Simulation summary

TlCl (001) surface in Fm-3m, thickness t = 15.8 Å
functional: GW (G0W0 from r2SCAN)
computed direct band gap: 4.541 eV
experimental value: bulk TlCl (Pm-3m): smallest direct gap 3.42 eV